Computed values

| formula | symmetry | theory | bulk modulus B [GPa] |
|---|---|---|---|
| WMo$_3$S$_8$ | Cm, No. 8 | PET-OMat-S+D3(BJ) (machine-learned potential) | 58 |
| MgZn$_4$O$_5$ | Cm, No. 8 | rigid-ion Morse (force field) | 145 |
| CdMg4S3Se2 | R3m | PET-MAD-S 1.6 (machine-learned potential) | 54 |
| RuBi$_2$FeO$_6$ | R3, No. 146 | PET-OMat-S (machine-learned potential) | 104 |
| ScInAl2N4 | I-4 | MACE-MPA-0 (machine-learned potential) | 156 |
| BiCoO$_2$S | P4mm, No. 99 | MACE-MPA-0 (machine-learned potential) | 65 |
| titanium monosilicide (TiSi) | Cmmm, No. 65 | GGA-PBEsol | 144 |
| B2 ruthenium monosilicide | - | r²SCAN | 284 |